Simulation summary

crystal & case & functional & remark & thermochemical threshold energy at 0 K [eV] \\
\hline
gas-phase ion-pair formation e⁻ + SnMe2(OH)2 → SnMe(OH)2⁺ + CH3⁻ + e⁻ & - & PBE0-D3(BJ)//ωB97X-D3(BJ) & not checked against measurements & 10.08 \\
the gas-phase dissociative electron attachment e⁻ + MoOCl → MoCl⁻ + O & - & PBE0-D3(BJ)//ωB97X-D3(BJ) & not checked against measurements; a ground state's spin is unsure & 4.82 \\
gas-phase dissociative ionization e⁻ + AlCl2(dmp) → AlCl(dmp)⁺ + Cl + 2 e⁻ & dmp: 3-dimethylaminopropyl & ωB97M-V//ωB97X-D3(BJ) & not checked against measurements & 10.67 \\
gas-phase DEA channel CF3COOH + e⁻ → CF3CO + OH⁻ & parent molecule: trifluoroacetic acid & ωB97M-V//ωB97X-D3(BJ) & not checked against measurements & 2.97 \\
gas-phase dissociative electron attachment e⁻ + GeMe2(vinyl) → GeMe2 + C2H3⁻ & - & B2GP-PLYP-D3(BJ)//ωB97X-D3(BJ) & not checked against measurements; a structure keeps a stray imaginary mode & 1.90 \\
gas-phase dissociative electron attachment e⁻ + GeMe(NMe2) → Ge(NMe2) + CH3⁻ & - & CCSD(T)//ωB97X-D3(BJ) & not checked against measurements & 2.67 \\
the gas-phase dissociative electron attachment e⁻ + GeCl3(NMe2) → GeCl3⁻ + NMe2 & - & PBE0-D3(BJ)//ωB97X-D3(BJ) & not checked against measurements & -0.83 \\
gas-phase dissociative electron attachment e⁻ + SiMe3(CF3) → SiMe2(CF3)⁻ + CH3 & - & B2GP-PLYP-D3(BJ)//ωB97X-D3(BJ) & not checked against measurements & 2.28 \\
gas-phase dissociative ionization e⁻ + GeMe(OH) → Ge(OH) + CH3⁺ + 2 e⁻ & - & B2GP-PLYP-D3(BJ)//ωB97X-D3(BJ) & not checked against measurements & 12.51 \\
gas-phase ion-pair formation e⁻ + SiMe2(OSiH3) → SiMe2⁺ + SiH3O⁻ + e⁻ & - & PBE0-D3(BJ)//ωB97X-D3(BJ) & not checked against measurements & 9.08 \\
the gas-phase dissociative electron attachment e⁻ + ZrCl3(NEtMe) → ZrCl2(NEtMe)⁻ + Cl & - & r²SCAN-D4//ωB97X-D3(BJ) & not checked against measurements & 4.42 \\
gas-phase dissociative ionization e⁻ + i-C3F7OCH3 → CH3OCFCF3⁺ + CF3 + 2 e⁻ & parent molecule: heptafluoroisopropyl methyl ether & PBE0-D3(BJ)//ωB97X-D3(BJ) & - & 11.01 \\
gas-phase dissociative electron attachment e⁻ + SnH2Me2 → SnH2Me + CH3⁻ & - & B2GP-PLYP-D3(BJ)//ωB97X-D3(BJ) & not checked against measurements & 2.95 \\
gas-phase ion-pair formation e⁻ + TiCl2(NEt2) → TiCl(NEt2)⁺ + Cl⁻ + e⁻ & - & PBE0-D3(BJ)//ωB97X-D3(BJ) & not checked against measurements & 7.50 \\
gas-phase dissociative ionization e⁻ + GeMe2(OMe)2 → GeMe(OMe)2⁺ + CH3 + 2 e⁻ & - & PBE0-D3(BJ)//ωB97X-D3(BJ) & not checked against measurements & 9.95 \\
gas-phase ion-pair formation e⁻ + MnMe(CO)3 → MnMe(CO)2⁻ + CO⁺ + e⁻ & - & ωB97M-V//ωB97X-D3(BJ) & not checked against measurements; the double hybrid and the other functionals disagree; a ground state's spin is unsure; spin-contaminated & 13.59 \\